Calculated properties

monoclinic TaON (100)/ferroelectric orthorhombic HfO₂ (100) interface | r²SCAN+rVV10 with HSE06 band edges | valence band step from HfO₂ to TaON 1.31 eV | conduction band step from HfO₂ to TaON -1.66 eV
interface between Pd (001) and La₂SiO₅ (−101) (X1 oxyorthosilicate type) | r²SCAN+rVV10 with HSE06 band edges | n-type Schottky barrier 3.33 eV